Computed values

| compound | space group | system | theory | remark | result |
|---|---|---|---|---|---|
| MgAl2O4 spinel | Fd-3m | - | PET-MAD corrected by r2SCAN, by classical dynamics | an upper limit | log₁₀ D*(O) (value or upper bound, 1200 K, 2% O vacancies, MD with a DFT-corrected MLIP) -8.00 cm²/s; log₁₀ of the 1200 K O ionic conductivity σ (O vacancy fraction 2%, may be an upper limit) -2.27 log₁₀ of S/cm |
| La2 Ni1 O6 Zn1 | R-3 | element: O, temperature: 1200, vacancies: 2 | PET-MAD corrected by r2SCAN+U, by classical dynamics | an upper limit | log₁₀ D*(O) (value or upper bound, 1200 K, 2% O vacancies, MD with a DFT-corrected MLIP) -7.34 cm²/s; log₁₀ of the 1200 K O ionic conductivity σ (O vacancy fraction 2%, may be an upper limit) -1.86 log₁₀ of S/cm |
| La2 O5 Th1 | R-3m | element: O, temperature: 1200, vacancies: 2 | PET-MAD corrected by r2SCAN, by classical dynamics | - | log₁₀ D*(O) (value or upper bound, 1200 K, 2% O vacancies, MD with a DFT-corrected MLIP) -7.05 cm²/s; log₁₀ of the 1200 K O ionic conductivity σ (O vacancy fraction 2%, may be an upper limit) -1.58 log₁₀ of S/cm; O diffusion activation energy Ea (2% of O sites vacant, MD with a DFT-corrected MLIP) 0.78 eV |
| xenotime HoPO4 | - | - | PET-OMat corrected by r2SCAN, by classical dynamics | an upper limit | log₁₀ D*(O) (value or upper bound, 1200 K, 2% O vacancies, MD with a DFT-corrected MLIP) -8.39 cm²/s; log₁₀ of the 1200 K O ionic conductivity σ (O vacancy fraction 2%, may be an upper limit) -2.86 log₁₀ of S/cm |
| cubic LaCoO3 | Pm-3m | element: O, temperature: 1200, vacancies: 2 | PET-MAD corrected by r2SCAN+U, by classical dynamics | an upper limit | log₁₀ D*(O) (value or upper bound, 1200 K, 2% O vacancies, MD with a DFT-corrected MLIP) -8.43 cm²/s; log₁₀ of the 1200 K O ionic conductivity σ (O vacancy fraction 2%, may be an upper limit) -2.92 log₁₀ of S/cm |